{"compound": "V3Co", "space_group": "P63/mmc, No. 194", "method": "rev-vdW-DF2", "computed energy gap [eV]": 0.00}
{"compound": "C6N4", "space_group": "P-43m", "method": "rev-vdW-DF2", "atomic volume [Å³/atom]": 6.5}
{"compound": "Ag2Pd2SbAs", "space_group": "P4mm, No. 99", "method": "SevenNet-l3i5 (machine-learned potential)", "lowest ω_opt(Γ) (< 0 if imaginary) [cm⁻¹]": 46.15}
{"compound": "AgNaIn2Te4", "space_group": "I-42m, No. 121", "method": "HSE06 hybrid DFT", "computed lowest direct bandgap [eV]": 1.060, "harmonic mean of the directional hole effective masses [m0]": 0.335}
{"compound": "CoZr4N5", "space_group": "I4/m, No. 87", "system": "opposite spins on successive (101) layers", "method": "HSE06 hybrid DFT", "atomic volume [Å³/atom]": 11.6}
{"compound": "Li2RaGeSe4", "space_group": "I-42m, No. 121", "method": "r2SCAN meta-GGA", "harmonic mean of the directional hole effective masses [m0]": 0.853}
{"compound": "CsRbLa2O4", "space_group": "P-6m2, No. 187", "method": "WC", "computed lowest direct bandgap [eV]": 3.091}
{"compound": "BaZnGa2Ge", "space_group": "I-4m2, No. 119", "method": "PBEsol+D3", "computed energy gap [eV]": 0.00}
{"compound": "Ti6NiBi2", "space_group": "P-62m, No. 189", "method": "r2SCAN meta-GGA", "B_0 [GPa]": 115}
{"compound": "BaB2F8", "space_group": "P-3m1, No. 164", "method": "r²SCAN+rVV10", "mass per unit volume [g/cm3]": 3.527, "average distance from each atom to its closest neighbor [angstrom]": 1.510, "length of lattice vector a [angstrom]": 5.994, "unit-cell parameter c [angstrom]": 4.703, "avg. NN distance at the Ba site (6 neighbors) [angstrom]": 2.594}
{"compound": "BaAgPS4", "space_group": "I-4, No. 82", "method": "SevenNet-0 (machine-learned potential)", "remark": "without LO-TO splitting", "highest-frequency Γ mode without LO–TO splitting [cm⁻¹]": 473}
{"compound": "Zn4S2SeTe", "space_group": "P3m1, No. 156", "method": "DFT (PBEsol)", "computed energy gap [eV]": 0.24}
{"compound": "PuCl3 (plutonium trichloride)", "space_group": "P63/m, No. 176", "method": "DFT (PBEsol)", "length of lattice vector a [angstrom]": 7.276, "unit-cell parameter c [angstrom]": 4.141, "mass per unit volume [g/cm3]": 6.130, "average distance from each atom to its closest neighbor [angstrom]": 2.829, "experiment": "a = 7.395, c = 4.246 Å (Y(OH)3 type), density 5.7 g/cm³ (298 K, X-ray)"}
{"compound": "Hg2CuTi-type Mn2CoGe", "system": "uniaxial strain ε = +3.6% along [110]", "method": "DFT-LDA", "DOS within ~0.2 eV of E_F [states/eV per atom]": 0.833, "Fermi velocity averaged over the Fermi surface [10⁵ m/s]": 1.266, "spin polarisation in the vicinity of the Fermi level [%]": 88.31, "maximum spin magnetic moment on a single atom [μB]": 2.471}
{"compound": "PbO2 (lead(IV) oxide)", "space_group": "Fm-3m, No. 225", "system": "under an applied pressure of 3 GPa", "method": "GW (G0W0@PBEsol)", "DOS within ~0.2 eV of E_F [states/eV per atom]": 0.265, "Fermi velocity averaged over the Fermi surface [10⁵ m/s]": 2.240}
{"compound": "PbZnS2", "space_group": "I-42d", "method": "r2SCAN meta-GGA", "length of lattice vector a [angstrom]": 6.720, "unit-cell parameter c [angstrom]": 8.377, "mass per unit volume [g/cm3]": 5.911, "average distance from each atom to its closest neighbor [angstrom]": 2.477}
{"compound": "ZrS2 (zirconium(IV) sulfide)", "space_group": "P63mc, No. 186", "system": "(0001) plane strained biaxially by +1%", "method": "DFT-LDA", "computed energy gap [eV]": 1.02, "experiment": "unstrained ZrS2 (phase not stated): band gap 1.68 eV (indirect)"}
{"compound": "Sc2Cu2Ga", "space_group": "P4/mbm, No. 127", "system": "uniaxial strain ε = +2.4% along [110]", "method": "r2SCAN meta-GGA", "atomic volume [Å³/atom]": 17.0}
{"compound": "MgSn5S6", "space_group": "C2/m", "method": "optPBE-vdW", "CBM effective mass [m0]": 0.19}
{"compound": "I2Br", "space_group": "C2, No. 5", "method": "r²SCAN+D3(BJ)", "atomic volume [Å³/atom]": 40.5}
{"compound": "InGe2Te3", "space_group": "Immm, No. 71", "system": "(001) plane strained biaxially by +3%", "method": "PET-OMat-S (machine-learned potential)", "strain-induced change in total energy [meV/atom]": 13.19, "mean in-plane stress (negative in compression) [GPa]": 2.306}
{"compound": "CSe2 (carbon diselenide)", "space_group": "Pa-3, No. 205", "method": "rev-vdW-DF2", "harmonic mean of the directional hole effective masses [m0]": 1.157}
{"compound": "Cr2VNb2N5", "space_group": "P1, No. 1", "system": "Cm-type ordering", "method": "PBEsol+DMFT", "computed energy gap [eV]": 0.00}
{"compound": "BaGe3O4", "space_group": "P-62c", "system": "+1.6% biaxial strain in the (10-10) plane", "method": "B3LYP", "computed lowest direct bandgap [eV]": 3.732}